First-principles data

| compound | symmetry | case | functional | remark | result |
|---|---|---|---|---|---|
| pseudowollastonite-type SrSiO₃ | - | +1.6% biaxial strain parallel to (100) | rigid-ion Morse (force field) | without LO-TO splitting | highest zone-center phonon 1005 cm-1 |
| Zr₂S | P6₃/mmc | +1.5% uniaxial strain parallel to [0001] | PET-OMAD-S (machine-learned potential) | - | lowest optical phonon at the zone centre (negative if imaginary) 62.37 cm⁻¹ |